Formula & System & Functional & Remark & log10 of the relative uptake rate on Ru(0001) versus Si$_{3}$N$_{4}$ at 150 °C & log10 of the relative uptake rate on Ru(0001) versus Si$_{3}$N$_{4}$ at 250 °C & log10 of the relative uptake rate on Ru(0001) versus Si$_{3}$N$_{4}$ at 350 °C \\
\hline
bare Ru(0001) versus amorphous Si3N4 with 4.3 NH2 and 4.3 NH per nm² & initial uptake of tricarbonyl(2,3-dimethylbutadiene)ruthenium after the inhibitor trimethoxy(propyl)silane (100 Pa; a full layer wherever it stays), precursor at 10 Pa & transition-state theory on optB88-vdW//r²SCAN+rVV10 (no better than guessing on published processes) & r2SCAN+rVV10 missed its lab check on sticking probabilities; first steps on ideal surfaces, not a film's selectivity; one patch of a glass that a learned potential made; the slab has a lower form; this approach missed its lab check on selectivity; uptake on Ru(0001) may be too high & -3.7 & -3.5 & -3.3 \\